| Formula | Case | Functional | Remark | Isotropic ²⁹Si hyperfine coupling a [MHz] | Axial ²⁹Si hyperfine coupling b (A∥ = a + 2b) [MHz] |
|---|---|---|---|---|---|
| c-silicon | (Vac_{Si} + Vac_{Si}) complex, charge +1, spin 1/2, about C2h symmetry, nucleus: Si with 4 Si at 2.35 to 2.38 Å, 3.81 Å from the atom with the most spin, mean of 4 alike | r2SCAN on HSE06 geometries | the ground state is unsure; not the lowest state that a search found; the isotropic part lacks core polarization | -16.9 | -1.78 |